Calculated properties

Sc2IrAl (P4/mmm, no. 123) / r²SCAN / mean atoms-in-molecules (AIM) basin volume for Sc 10.8 Å^3 / mean atoms-in-molecules (AIM) basin volume for Ir 26.8 Å^3 / mean atoms-in-molecules (AIM) basin volume for Al 23.2 Å^3
ScZr14Ta (Amm2, no. 38) / r²SCAN / mean atoms-in-molecules (AIM) basin volume for Sc 13.5 Å^3 / mean atoms-in-molecules (AIM) basin volume for Zr 23.1 Å^3 / mean atoms-in-molecules (AIM) basin volume for Ta 33.1 Å^3